- YNiGa (Pnma), (010) surface, 4.2 Å film: PBEsol surface energy 1.51 J/m2
- Ni2AgCu5 (Pmm2, no. 25), (110) surface plane, 10.4 Å slab: r²SCAN surface energy 1.53 J/m2
- NiAl5 (P-3m1, no. 164), (11-20) surface plane, 4.2 Å slab: MEAM (force field) surface energy 0.98 J/m2
- Ir3Zn (Imm2), (100) surface, 4.1 Å film: r²SCAN (remark: doubtful: it includes the strain energy of another functional's geometry) surface energy 2.69 J/m2